{"formula": "Ho₂O₅PdRa", "sg": "P4/mbm", "xc": "r²SCAN", "remark": "4f levels left out", "calculated band gap [eV]": 2.4}
{"formula": "Ag₃TbTe₃(21̄1̄3) surface", "sg": "R3̄", "xc": "r2SCAN+rVV10", "surface energy [J/m^2]": 0.4}
{"formula": "Fe₅Ge", "sg": "P3̄m1", "xc": "r²SCAN", "volume [Å³ per atom]": 12}
{"formula": "CaCuSi₂", "sg": "P2₁/m", "xc": "r²SCAN", "magnetic moment per atom [μ_B/atom]": 0.0}
{"formula": "PdV", "sg": "P4/mmm", "xc": "r²SCAN", "maximum magnetic moment on an individual atom [Bohr magnetons]": 1.85, "μ_0M_s [T]": 0.00, "abs(P(EF)) [%]": 0.00, "lowest energy among non-FM spin configurations, referenced to FM [meV per magnetic atom]": -76}
{"formula": "Cu₂GeMgSe₄", "sg": "I4̄", "xc": "r²SCAN", "incompressibility [GPa]": 63}
{"formula": "CMgN₂", "sg": "R3̄m", "xc": "r²SCAN", "density [g/cm3]": 2.47, "energy relative to competing phases [meV per atom]": -317, "cohesive energy [eV atom⁻¹]": 5.48}
{"formula": "O₇Rh₂Sr₃", "sg": "I4/mmm", "xc": "r2SCAN, from the optical spectrum", "Drude plasma energy ħω_p [eV]": 2.99}
{"formula": "AgO₈Ta₃", "sg": "P2₁/c", "xc": "r²SCAN", "lattice thermal conductivity κa at room temperature from r2SCAN BTE calculations [W/mK]": 2.25, "BTE-calculated b-direction phonon thermal conductivity κph at room temperature in r2SCAN [W/mK]": 3.35, "r2SCAN BTE lattice thermal conductivity along c at room temperature [W/mK]": 1.82, "mean free path above which phonons carry half of the heat at room temperature (Boltzmann transport, r²SCAN) [nm]": 22.3, "isotopically pure average lattice thermal conductivity at room temperature (r2SCAN, BTE) [W/mK]": 2.43, "four-phonon contribution to the total scattering rate of heat-carrying phonons at room temperature (BTE, r2SCAN) [%]": 6.2}
{"formula": "O₇Si₂Sm₂", "sg": "P2₁/c", "case": "wavelength: 193, thickness: 2000, diameter: 50, bias: 3, gap: HSE06, bands: semilocal, electron mobility: 19", "xc": "a photodiode's simulation (drift-diffusion from r2SCAN and HSE06, with an input set by hand)", "remark": "with an input set by hand", "quantum efficiency at a wavelength of 193 nm [%]": 0.00, "bandwidth-efficiency product [GHz]": 0.00}
{"formula": "Bi₄HfTi₄(2 1 0) surface", "sg": "I4/m", "xc": "GGA-PBEsol", "surface energy [J/m^2]": 0.7}
{"formula": "GaLi₂Pd", "sg": "F4̄3m", "xc": "r2SCAN, with independent particles", "imaginary refractive index k of the film at 193 nm": 1.46, "real part of the film's complex refractive index at 193 nm": 1.06}
{"formula": "Nb₃O₁₃Sr₅", "sg": "P6₃/m", "xc": "r²SCAN", "minimum optical vibrational frequency [cm⁻¹]": -23}
{"formula": "Ir₂Sn₂Sr", "sg": "P4/nmm", "xc": "r2SCAN+rVV10, with independent particles", "imaginary refractive index k of the film at 193 nm": 1.65, "real part of the film's complex refractive index at 193 nm": 1.95}
{"formula": "O₃SiSr", "sg": "R3̄m", "case": "temperature: 300, mass of: Sr, mass: 226.0", "xc": "Boltzmann equation in r2SCAN, with Sr's mass set to 226", "orientation-averaged phonon thermal conductivity at room temperature from the Boltzmann transport equation using r²SCAN and a modified mass for one element [W/mK]": 7.28, "r2SCAN Boltzmann-transport lattice thermal conductivity κl along the best-conducting direction at room temperature after mass substitution on one element [W/mK]": 8.76, "smallest principal component of the lattice thermal conductivity tensor at room temperature from the Boltzmann transport equation with r²SCAN and a modified mass for one element [W/mK]": 6.53, "r2SCAN-BTE phonon thermal conductivity anisotropy factor (highest/lowest direction) at room temperature after changing the atomic mass of one element": 1.34, "orientationally averaged lattice thermal conductivity κl at room temperature with monoisotopic elements and mass substitution on one species (Peierls–Boltzmann equation, r2SCAN) [W/mK]": 7.32, "mean relative phonon linewidth at room temperature (BTE, r2SCAN, one element's mass changed) [%]": 1.81}
{"formula": "GaMg₂Pt₂(1 1 1̄) surface", "sg": "C2/c", "xc": "r²SCAN", "surface energy [J/m^2]": 1.2}
{"formula": "AgCd₂InSe₄", "sg": "I4̄2m", "xc": "r²SCAN", "magnetic moment per atom [μ_B/atom]": 0.0}
{"formula": "Al₂Ge₂O₇", "sg": "P2₁/c", "xc": "HSE", "calculated band gap [eV]": 5.5}
{"formula": "CaGa₂Ir₂", "sg": "Fddd", "xc": "r²SCAN", "shear modulus μ [GPa]": 37, "E-modulus [GPa]": 100}
{"formula": "B₂NbTi", "sg": "Amm2", "case": "start: r²SCAN", "xc": "G0W0 from r2SCAN", "inelastic lifetime τ of 2 eV electrons in the G0W0 approximation [fs]": 8.3, "inelastic mean free path of electrons at 2 eV from one-shot GW [nm]": 4.2, "G0W0 hole lifetime at 2 eV [fs]": 7.3, "hot-hole inelastic mean free path λh at 2 eV from one-shot GW [nm]": 2.0, "inelastic mean free path of electrons at 5 eV from one-shot GW [nm]": 0.7}
{"formula": "BS₄Th₅", "sg": "I4/m", "xc": "G0W0 from r2SCAN", "inelastic lifetime τ of 2 eV electrons in the G0W0 approximation [fs]": 8.3, "inelastic mean free path of electrons at 2 eV from one-shot GW [nm]": 0.9, "inelastic mean free path of electrons at 5 eV from one-shot GW [nm]": 0.2, "G0W0 hole lifetime at 2 eV [fs]": 3.9, "hot-hole inelastic mean free path λh at 2 eV from one-shot GW [nm]": 1.01}
{"formula": "AgSc₂Zr", "sg": "P4/mmm", "xc": "r²SCAN", "volume [Å³ per atom]": 22}
{"formula": "CdMg₃Te₄(3 3 1) surface", "sg": "P4̄3m", "xc": "r2SCAN+rVV10", "surface energy [J/m^2]": 0.5}
{"formula": "2H-SnS2", "sg": "P-3m1", "case": "temperature: 600, bands: hse06, doping: 19", "xc": "Boltzmann transport at a constant relaxation time (r2SCAN's bands fitted to HSE06's, with spin-orbit coupling)", "S (ne = 10¹⁹ cm⁻³, T = 600 K, constant τ) [μV/K]": -439, "electron inertial (conductivity) effective mass at 600 K for n = 10¹⁹ cm⁻³ [m_e]": 0.43, "Fermi surface complexity factor at an electron concentration of 10¹⁹ cm⁻³ and 600 K": 6.6, "n-type PF_max (600 K, τ = 10 fs) [μW/(cm K²)]": 50.4, "(S²σ)_max for electron doping along the highest-PF axis (CRTA, τ = 10 fs, T = 600 K) [μW/(cm K²)]": 69.0, "n-type power factor anisotropy at 600 K (best-axis peak over worst-axis value at the same doping)": 5.1}